DFT results

formula	symmetry	method	result	experimental value
monoclinic Cu₃AsSe₂S₂	C2, monoclinic	Boltzmann equation in r2SCAN	off-diagonal share of the lattice thermal conductivity at 300 K from r2SCAN Boltzmann transport 3.26 %; ⟨Γ/ω⟩ (phonon BTE, r2SCAN, 300 K) 3.28 %	-
rhombohedral Be₃CdS₄	R3m, rhombohedral	Boltzmann equation in r2SCAN	off-diagonal share of the lattice thermal conductivity at 300 K from r2SCAN Boltzmann transport 1.24 %; lattice thermal conductivity anisotropy ratio κ_max/κ_min at 300 K (BTE, r2SCAN) 2.39; lattice thermal conductivity along the least conductive direction at 300 K (BTE, r2SCAN) 8.47 W/(m·K); ⟨Γ/ω⟩ (phonon BTE, r2SCAN, 300 K) 1.10 %; average lattice thermal conductivity at 300 K (r2SCAN) 16.3 W/(m·K)	-
chalcopyrite CdSiSb₂	-	Boltzmann equation in r2SCAN+rVV10	off-diagonal share of the lattice thermal conductivity at 300 K from r2SCAN Boltzmann transport 1.69 %; lattice thermal conductivity anisotropy ratio κ_max/κ_min at 300 K (BTE, r2SCAN) 1.12; lattice thermal conductivity along the least conductive direction at 300 K (BTE, r2SCAN) 5.45 W/(m·K); ⟨Γ/ω⟩ (phonon BTE, r2SCAN, 300 K) 1.00 %; directionally averaged lattice thermal conductivity κ_L at 300 K from the r2SCAN phonon BTE 5.88 W/(m·K)	-
rhombohedral Mg₂Cu₃SbO₆	R3̄c, rhombohedral	Boltzmann equation in r2SCAN	off-diagonal share of the lattice thermal conductivity at 300 K from r2SCAN Boltzmann transport 2.88 %; lattice thermal conductivity anisotropy ratio κ_max/κ_min at 300 K (BTE, r2SCAN) 1.30; lattice thermal conductivity along the least conductive direction at 300 K (BTE, r2SCAN) 13.67 W/(m·K); ⟨Γ/ω⟩ (phonon BTE, r2SCAN, 300 K) 1.15 %; directionally averaged lattice thermal conductivity κ_L at 300 K from the r2SCAN phonon BTE 15.03 W/(m·K); mean phonon thermal conductivity κ_ph at 300 K and 20 nm grain size calculated with the r2SCAN functional 4.78 W/(m·K)	-
rhombohedral IrSc₆O₁₂	R3̄, rhombohedral	Boltzmann equation in r2SCAN	off-diagonal share of the lattice thermal conductivity at 300 K from r2SCAN Boltzmann transport 11.63 %; average frequency-normalised phonon broadening at 300 K at the r2SCAN level 2.3 %	-
zinc-blende CdS	F-43m	Boltzmann equation in r2SCAN+rVV10	off-diagonal share of the lattice thermal conductivity at 300 K from r2SCAN Boltzmann transport 0.63 %; lattice thermal conductivity anisotropy ratio κ_max/κ_min at 300 K (BTE, r2SCAN) 1.00; lattice thermal conductivity along the least conductive direction at 300 K (BTE, r2SCAN) 12.83 W/(m·K); ⟨Γ/ω⟩ (phonon BTE, r2SCAN, 300 K) 0.92 %; directionally averaged lattice thermal conductivity κ_L at 300 K from the r2SCAN phonon BTE 12.83 W/(m·K)	CdS (P63mc): thermal conductivity 0.2 W/(cm K) (300 K)
Ca3Al2O6	I4/mmm	Boltzmann equation in r2SCAN	off-diagonal share of the lattice thermal conductivity at 300 K from r2SCAN Boltzmann transport 11.05 %; lattice thermal conductivity anisotropy ratio κ_max/κ_min at 300 K (BTE, r2SCAN) 1.80; minimum over directions of the r2SCAN lattice thermal conductivity (LTC) at 300 K 4.67 W/(m·K); ⟨Γ/ω⟩ (phonon BTE, r2SCAN, 300 K) 2.70 %; directionally averaged lattice thermal conductivity κ_L at 300 K from the r2SCAN phonon BTE 7.18 W/(m·K)	-
LaBiO4	C2/c	Boltzmann equation in r2SCAN	off-diagonal share of the lattice thermal conductivity at 300 K from r2SCAN Boltzmann transport 7.08 %; lattice thermal conductivity anisotropy ratio κ_max/κ_min at 300 K (BTE, r2SCAN) 1.46; lattice thermal conductivity along the least conductive direction at 300 K (BTE, r2SCAN) 3.71 W/(m·K); ⟨Γ/ω⟩ (phonon BTE, r2SCAN, 300 K) 2.42 %; directionally averaged lattice thermal conductivity κ_L at 300 K from the r2SCAN phonon BTE 4.36 W/(m·K)	-